First-principles data

## BaCuSbTe3 (space group P21/m, No. 11)
SevenNet-0 (machine-learned potential) results
remark: without LO-TO splitting
maximum zone-center phonon frequency (no LO-TO splitting): 141 cm-1

## CsLiCdSe2 (cesium lithium cadmium selenide) (space group I-4m2, No. 119)
N12 results
atomic volume: 28 Å^3/atom

## FeCo3 (space group R-3m), (11-20) surface, 4.9 Å film
DFT-PBEsol results
electronic DOS in a window of about ±0.2 eV centered on the Fermi energy: 1.196 states/eV per atom
spin polarisation of the electronic states near the Fermi level: -70.39 %
max. atomic spin moment m_s: 2.949 μB

## Ca-Pd-Au compound CaPd2Au4 (space group I4/mmm, No. 139), (101) surface, 4.2 Å thick film
DFT-r2SCAN results
surface energy σ: 1.2 J/m^2